Simulation summary

| compound | symmetry | case | functional | remark | E_form [eV] |
|---|---|---|---|---|---|
| tetragonal GaInB2N4 | I-42m | neutral Ga-on-In antisite (Ga(In)), 72-atom cell, from the pure elements | HSE | - | -2.49 |
| cubic Ni4Ca3Si4 | I-43m | neutral vacant Si site (Va(Si)), 33-atom cell, from the pure elements | HSE | doubtful: it includes the strain energy of another functional's geometry | 1.14 |
| Si6C | R3m | neutral Si interstitial, 42-atom cell, Si-rich | PET-OMat-S (machine-learned potential) | - | 0.51 |
| Sr3Mn2O7 | I4/mmm | neutral Sr vacancy (9-fold site), 48-atom cell, from the pure elements | BEEF-vdW | not the ground state; doubtful: it includes the strain energy of another functional's geometry | 7.41 |
| rhombohedral AlZn2Au4Sc | R-3m | neutral Al-on-Sc antisite (Al(Sc)), 32-atom cell, from the pure elements | PET-OMAD-S (machine-learned potential) | - | 1.60 |
| BaSi2 | P4332 | neutral Ba interstitial, 24-atom cell, Si-rich | DFT-LDA | doubtful: it includes the strain energy of another functional's geometry | 3.60 |
| trigonal Zn2Cu2Ca3P4 | P-3m1 | neutral Ca-on-Zn antisite (Ca(Zn)), 44-atom cell, from the pure elements | GGA-PBEsol | - | -0.05 |
| hexagonal MoNb2TaS8 | P-6m2 | neutral vacant S site (Va(S)) (site 4 of 4), 48-atom cell, from the pure elements | HSE06+D3(BJ) | doubtful: it includes the strain energy of another functional's geometry | 3.44 |
| Mg2LaSi2 | P4/mmm | neutral Si-on-Mg antisite, 40-atom cell, from the pure elements | GGA-PBEsol | - | 0.85 |
| trigonal SnTi2Sr3O9 | P-3m1 | neutral vacant Sr site (Va(Sr)) (site 2 of 2), 30-atom cell, from the pure elements | r²SCAN | - | 9.67 |
| rhombohedral Pb2ScLiO6 | R3 | neutral O self-interstitial (O(i)), 40-atom cell, from the pure elements | r²SCAN | - | 1.38 |
| tetragonal Zn2Ag2Ca | I4/mmm | neutral vacant Zn site (Va(Zn)), 25-atom cell, from the pure elements | DFT-LDA | doubtful: it includes the strain energy of another functional's geometry | 1.10 |